Calculated properties

- Y-substituted ZnO in the zinc blende structure, 8.33% of cation sites, charge-balanced by empty cation sites (4.17% of cation sites), unstressed, disorder represented by a single Zn42Y4O48 quasirandom cell: GGA-PBEsol (remark: not checked against measurements) a 4.553 Å
- layered hexagonal (held flat) AlN with Be on 4.17% of the cation sites and Zr on 4.17% of the cation sites, stress-free, one quasi-random Al44Be2Zr2N48 cell: r2SCAN+rVV10 (remark: not checked against measurements) a 3.296 Å, cell length c 4.184 Å
- cation-deficient wurtzite ZnO with 2.08% of cation sites vacant to compensate Ge on 2.08% of cation sites, unstressed, disorder represented by a single Zn46GeO48 quasirandom cell: GGA-PBEsol (remark: not checked against measurements) a 3.232 Å, cell length c 5.209 Å
- polar orthorhombic (Pca21) ZrO2 with Al on 6.25% of the cation sites and compensating vacancies on 1.56% of the O sites, with the dopants filling adjacent cation planes in turn, normal to the polar phase's c axis, stress-free, Zr30Al2O63 cell: HSE (remark: not checked against measurements) a 5.265 Å, lattice constant b 5.043 Å, cell length c 5.072 Å